DFT results

| crystal | space group | theory | directional harmonic mean hole mass ⟨1/mh*⟩⁻¹ [m_0] | polycrystalline shear modulus in the Voigt-Reuss-Hill approximation [GPa] | E_VRH [GPa] | Hill-averaged Poisson ratio | aggregate compressional wave velocity VP [km/s] |
|---|---|---|---|---|---|---|---|
| K2SiAs2 | Ibam | DFT (PBEsol) | 0.823 | 11.14 | 28.77 | 0.291 | 3.599 |